First-principles data

| formula | space group | case | measured | theory | remark | result |
|---|---|---|---|---|---|---|
| NaScAg₂As₂ | P6̄2m | - | - | PET-MAD-S 1.6 (machine-learned potential) | - | cell volume per atom 19.8 Å³/atom |
| Cd₂SeTe | P3m1 | (112̄0) facet, 8.9 Å thick film | - | HSE06@PBE | - | calculated E_gap 2.17 eV |
| TiMoGe₂ | P6̄m2 | (010) facet, 7.6 Å thick film | - | r2SCAN | - | electronic density of states near the Fermi level (within about 0.2 eV) 0.751 states/eV per atom |
| MgZn₄O₅ | R3m | neutral oxygen monovacancy (site 4 of 5), relative to the pure elements, supercell of 30 atoms | - | MACE-MPA-0+D3(BJ) (machine-learned potential) | - | defect formation enthalpy ΔH_f 4.32 eV |
| HfSnS₄ | Imma | (110) facet, 5.1 Å thick film | - | PBEsol | - | ionization potential (IP) 5.99 eV |
| wurtzite AlN | - | (101̄0) facet, 8.1 Å thick film | AlN (P63mc): ionisation energy = 9.5 eV (air-exposed epitaxial film, unchanged after sputter and anneal, synchrotron ARUPS) | PBEsol | - | ionization potential (IP) 5.71 eV |
| InGa2P3 | P3m1 | Sn substituting for Ga (site 1 of 2), 1 in 8 | - | r2SCAN+D3(BJ) | doubtful: it includes the strain energy of another functional's geometry | ΔE_sub 1.77 eV |
| Ga5PAs4 | Cm | neutral As vacancy (site 4 of 4), 30-atom cell | GaP0.2As0.8 (alloy, F-43m): band gap = 1.67 eV (polycrystal, 1e+17 carriers per cm³, 300 K, direct, electroreflectance) | r2SCAN | - | calculated maximum gap around the Fermi energy 0.615 eV; calculated highest occupied to lowest unoccupied eigenvalue gap 0.000 eV |
| In₂AlP₂As | P3m1 | - | - | PBEsol | - | transverse elastic wave velocity in the polycrystal 2.765 km/s; Debye temperature from elastic wave velocities 316.3 K |
| Fe5Rh4Co | P4/m | - | - | PW91 | doubtful: the average over energy may be far from the value at the Fermi level itself, and can even change the other way | electronic density of states near the Fermi level (within about 0.4 eV) 0.983 states/eV per atom; spin polarization P close to the Fermi level -58.52 % |
| Cd₃ZnS₄ | P3m1 | neutral cadmium monovacancy (site 3 of 3), (0001) biaxial strain ε = -2.4% (indexed on the ordered crystal's axes), 32 atoms per cell, elemental reference states | - | LDA | doubtful | defect formation enthalpy ΔH_f 3.29 eV |
| Ni₃Sn₂Sb₂ | C2/m | (001) facet, 10.2 Å thick film | - | PBEsol | - | specific surface energy 0.87 J m⁻² |